MACE-MPA-0 (machine-learned potential) run on Y₃Rh₂Au₃ (P6̄2m) finished: E_form = -0.83 eV atom⁻¹
r²SCAN run on BaCo₂N₂, thin (101)-oriented layer, about 8 Å thick (on the ordered crystal's own axes), with Zn for the outermost Co (remark: doubtful) finished: DOS within ~0.2 eV of EF = 0.257 states/eV per atom, largest local spin magnetic moment μ_spin = 1.550 μ_B
HSE06 run on LaYBi2 (R-3m), neutral Y-on-La antisite, 28-atom cell finished: DOS within ~0.4 eV of EF = 0.105 states/eV per atom
r²SCAN run on Ti5VC3N3 (Pm), neutral Ti vacancy (next to 1 C and 5 N), 24-atom cell, from the pure elements finished: formation enthalpy = 4.72 eV
PET-MAD-S 1.6 (machine-learned potential) run on Ti₂Pd₃ (C2/m), magnesium substitutional on palladium (Mg_Pd) (next to 7 Pd and 5 Ti), 1 in 18 finished: energy of substitution = 1.09 eV
HSE06 run on In₂Al₂PAs₃ (Amm2), neutral aluminum on the phosphorus site (Al_P), 32-atom cell, from the pure elements (remark: doubtful: it includes the strain energy of another functional's geometry) finished: formation enthalpy = 3.35 eV
optB86b-vdW run on stannite-type Cu₂CdSnTe₄, indium substitutional on cadmium (In_Cd), 1 in 4 finished: theoretical energy separation between the highest filled and lowest empty states = 0.000 eV
HSE06 run on Ba₅Mg₄In₄(1 0 1) slab (C2/m), 14.1 Å film finished: DOS within ~0.2 eV of EF = 0.722 states/eV per atom
r²SCAN run on HfTiNi₂Cu₂Ga₂ (P4̄m2), neutral gallium on the titanium site (Ga_Ti), 32-atom cell, from the pure elements finished: formation enthalpy = 1.55 eV
r²SCAN run on CuCoCr₄S₈ (F4̄3m), neutral hydrogen interstitial (Hᵢ), 28-atom cell, from the pure elements finished: formation enthalpy = 0.66 eV
MACE-MPA-0 (machine-learned potential) run on HfZr₅C₄(1 0 0) slab (C2/m), 13.9 Å film finished: surface formation energy = 1.58 J/m²
LDA run on Zr₂CoNiBi₂ (P4̄m2) finished: V/N = 19.2 Å^3/atom
r²SCAN-L run on Rb₂InBiI₆ (Fm3̄m) finished: V/N = 49.3 Å^3/atom
PBEsol run on Ba₂SrV₂O₈ (R3̄m), neutral oxygen self-interstitial (Oᵢ), 26-atom cell finished: net spin magnetisation per cell = 2 μ_B, largest local spin magnetic moment μ_spin = 0.981 μ_B
PET-OMAD-S (machine-learned potential) run on CaSnN₂ (R3̄m) finished: Hill-averaged shear modulus GH = 93.29 GPa, aggregate Young's modulus Y (VRH) = 231.5 GPa, single-crystal elastic constant C11 = 293.8 GPa, single-crystal elastic constant C12 = 97.89 GPa, single-crystal elastic constant C13 = 70.53 GPa, single-crystal elastic constant C33 = 276.5 GPa
HSE12s run on thallium hexafluoroantimonate (TlSbF₆) (C2/m) finished: theoretical minimum direct band gap = 5.650 eV
PBEsol run on Y₂ScInN (P4/mmm) finished: V/N = 20.2 Å^3/atom
PBEsol run on Ag₅Al(101̄0) slab (P6̄2m), 4.3 Å film (remark: doubtful) finished: vacuum work function = 4.30 eV
rVV10 run on TaPt2S2Se4 (Cm) finished: E_form = -0.52 eV atom⁻¹
r²SCAN+SOC run on SiGe (Fmmm), (110) surface, 12.7 Å film, hydrogen-capped finished: valence band maximum below the vacuum level = 4.49 eV
PBEsol run on Ga₂SSe₂ (Cm) (remark: doubtful: it relaxed to a cell whose proportions differ from the given one's by over 8%) finished: Hill-averaged shear modulus GH = 21.10 GPa, aggregate Young's modulus Y (VRH) = 52.06 GPa, VRH Poisson's ratio = 0.233, longitudinal acoustic velocity (polycrystalline average) = 3.623 km s⁻¹, speed of sound (shear waves, polycrystal) = 2.136 km s⁻¹, θD from the mean sound velocity = 245.5 K
HSE06 run on LaMn₂SiN (Cmcm), iron substitutional on manganese (Fe_Mn), 1 in 12 (remark: not the ground state) finished: DOS within ~0.4 eV of EF = 0.315 states/eV per atom, spin polarisation near the Fermi level = -0.82 %, net spin magnetisation per cell = 37.85 μ_B, largest local spin magnetic moment μ_spin = 3.127 μ_B
HISS run on SrIr4Ga2Ge4 (I-42m), (001) surface, 4.5 Å film finished: theoretical bandgap energy = 0.00 eV
rVV10 run on Hf₂VS₄Te₂ (C2/m), two-dimensional (2D) nanosheet, 1 layer finished: vacuum work function = 5.51 eV